DFT results

Compound, Symmetry, Case, Functional, Remark, Result
bare AlN(10-10), -, "ordered monolayer of the amine C10H6F17N (R-NH2 → RNH2*, R = 1H,1H,2H,2H-perfluorodecyl), 2.59 molecules per nm², 2 per cell", r2SCAN+rVV10 on rev-vdW-DF2 geometries, "not checked against measurements; protons moved, so the layer isn't quite the equation's product", "ΔE_rxn per molecule (vs uncoated surface + gas, negative if favourable) -3.64 eV"
SiCl4 adsorbate on the Si termination of TaSi2(10-12) with an existing N(CH3)2 adlayer (3.9 N(CH3)2 nm⁻²), -, 1.53 nm² cell, rev-vdW-DF2, -, maximum Cl–Si bond distance in the adsorbate 2.04 Å
bixbyite diindium trioxide, -, "ruthenium-for-indium substitution (Ru_In), charge +1, spin 1, on the In site with 6 O at a mean 2.18 Å, about Ci symmetry, nucleus: O with 1 Ru at 2.05 Å and 3 In at 2.19 to 2.25 Å, 2.05 Å from the atom with the most spin, mean of 2 alike", PBEsol on HSE06 geometries, -, "isotropic part of the ¹⁷O hyperfine tensor -0.04 MHz; axial component of the ¹⁷O hyperfine tensor, (A∥ − A_iso)/2 -2.86 MHz; quadrupolar coupling constant χ of oxygen-17 -2.94 MHz; integrated spin magnetization in the atom's Voronoi volume 0.033 electrons"
dehydrated amorphous SiO2 surface exposing strained silicon atoms and bearing 1.4 free OH groups per square nanometer, -, "N atom (bonded to 2 C and Zr, and to Si of the surface; one of 2 alike) of intact adsorbed ZrCp(NMe2)3, coverage 0.69 per nm²", r2SCAN on r2SCAN+rVV10 geometries, "one small patch, and a learned potential made the glass; the surface is metastable, as it has a lower form; partly dissociated, with a bond stretched by over 18%; at best metastable, as a reacted form is lower", "ground-state partial charge on N from Bader analysis -1.45 e; Bader charge on N in the core-hole state, including the charge of the hole -1.28 e; core-hole-induced increase in the adsorbate's Bader electron count (overestimates CT) 0.16; spread of initial-state N 1s binding-energy shifts over like sites (maximum minus minimum) 0.06 eV"
clean amorphous Al2O3 surface, -, "etch step (*Cl)(*O)(*OH)2AlCl2 → the surface without it + AlCl3(g) (AlCl3 leaving; once the site has reacted with 3 HCl), at the Al that starts bonded to O at 1.87, O at 1.94, O at 1.99, Cl at 2.25, Cl at 2.35 and Cl at 2.43 Å, whose 1.94 Å bond breaks, whose 1.87 Å bond breaks, whose 1.99 Å bond breaks, 1.11 nm² cell", r2SCAN+rVV10, not checked against measurements; one patch of a glass that a learned potential made, reaction energy ΔE with the products at infinite separation 2.71 eV; desorption energy of the gas-phase product 2.49 eV
amorphous InGaO_x (In/Ga = 2/1), -, "H atom (of a hydroxyl; nearest O at 0.971 and 2.02 Å; its O has In at 2.16 Å (which has 5 O), In at 2.21 Å (6 O)) at interstitial H (charge -1; as a hydroxyl; nearest metals In at 2.8 Å, In at 2.9 Å, Ga at 2.9 Å, In at 3.0 Å and In at 3.1 Å)", HSE06 on r2SCAN geometries, "such values missed their lab check, which had only other elements; a learned potential made the glass; metals trap two of the electrons, and in HSE06 such forms are almost never as stable as charge +1; includes a lasting rearrangement of the glass", ²H NMR quadrupolar coupling parameter C_Q 0.278 MHz; quadrupolar asymmetry 0.04
non-crystalline InGaZnO4 formed by cooling at 3 kelvin per picosecond, -, "O atom (neighbours Ga at 1.82 Å (which has 4 O), Zn at 1.94 Å (4 O), In at 2.07 Å (5 O)), defect-free, quenched sample 6", r2SCAN meta-GGA, not checked against measurements; a learned potential made the glass, initial-state contribution to the O 1s binding energy shift from the average over O atoms in the defect-free film -0.26 eV
monoclinic hafnium(IV) oxide, #14, "zirconium–zirconium defect pair (Zr_Hf–Zr_Hf), charge -1, spin 1/2, about C1 symmetry, nucleus: Zr with 7 O at 2.09 to 2.30 Å, part of the defect and with the most spin", r2SCAN on HSE06 geometries, "hardly checked against measurements for such a metal; the orbital term is left out, and may be large; the isotropic part lacks core polarization; in a test radical the isotropic part was over 25% off the all-electron value", ⁹¹Zr dipolar hyperfine term T (A∥ = a_iso + 2T) -8.81 MHz